{"compound": "HoOF", "space_group": "R-3m", "system": "at 300 K", "method": "r²SCAN", "50% thermal conductivity accumulation frequency at 100 nm grain size [1/cm]": 95, "90% thermal conductivity accumulation frequency at 100 nm grain size [1/cm]": 239}